Within HSE06, a (100)-oriented F6Li2Pt surface (space group P42/mnm) (4.6 Å film) is found to have an E_vac − E_CBM of 6.91 eV.
Within optB86b-vdW, a (10-10)-oriented AsBa3Na3Sb2 surface (space group P-62m) (21.6 Å film) is found to have an IP of 3.00 eV.
BiInO4 (space group Cmmm) was studied in r2SCAN, where its a equals 6.806 Å, its b lattice parameter equals 7.062 Å, its c-axis lattice parameter equals 3.355 Å, its volumetric mass density equals 7.987 g/cm^3, its average nearest-neighbor distance equals 2.107 Å and its average nearest-neighbor distance around Bi (CN = 6) equals 2.122 Å.
Y at the La position (Y_La) (15-fold site) in La4Pd2Sn5 (space group C2/m) (1 in 12) was studied in r2SCAN, where its DOS near EF (about ±0.4 eV) equals 0.474 states/eV per atom.